Calculated properties

Within r2SCANh, Sc2WO6 in Pbcn, #60 is found to have a net magnetic moment μ of 0.0 μB/atom.

Within r2SCAN+U, V2O3F in P4/m, #83 is found to have a net magnetic moment μ of 0.5 μB/atom.